amorphous form of InGaZnO4, O atom (bonded to 3 Ga; 3.76 Å from the defect) at an O vacancy holding one H (charge -1; as H on metal; the missing O was bonded to 3 In and 1 Ga; nearest metals Ga at 2.0 Å, Ga at 2.2 Å, In at 2.3 Å, In at 2.3 Å and In at 2.9 Å)
functional: r2SCAN
remark: such values missed their lab check; a learned potential made the glass; metals trap two of the electrons, and in HSE06 such forms are almost never as stable as charge +1; includes a lasting rearrangement of the glass
¹⁷O quadrupolar coupling constant C_Q: 5.85 MHz
electric field gradient asymmetry parameter: 0.40